Computed values

r2SCAN predicts that Sc3Ni2Al4 [Cmcm] (face: (0 1 0), rich: Al) has a surface energy of the lowest termination of (010) at the Al-rich limit of 1.43 J/m² and a work function of the lowest termination of (010) at the Al-rich limit of 3.49 eV.